Simulation summary

| Formula | Space group | Theory | Remark | Result |
|---|---|---|---|---|
| Rb3K3Ag2O2 | P-4m2, tetragonal | PBE+U | - | theoretical lowest direct bandgap 0.217 eV |
| BaSr2Hf3O9 | P4/mmm, tetragonal | GGA-PBEsol | doubtful | hole effective mass (harmonic mean over directions) 1.242 m₀ |